Computed values

[PBEsol] Y2Cu2O5 (C2/m, #12), (010) slab, 5.8 Å film: surface energy = 1.24 J/m²
[optB86b-vdW] PdTeI (P4_2/mmc, #131), cobalt at the palladium position, 1 in 8: near-Fermi-level density of states (DOS, window half-width ≈ 0.4 eV) = 0.330 states/eV per atom
[HSEsol] SnFBr (P21/m), sheet, 2 layers (remark: doubtful: the cells may differ in a second way, such as a distortion that only some of them made, so their differences needn't come from the stated change): ionization potential = 6.11 eV
[vdW-DF-cx] Sc3GaAlN5 (Imm2, #44), (010) slab, 4.4 Å film: conduction band minimum below the vacuum level = 2.69 eV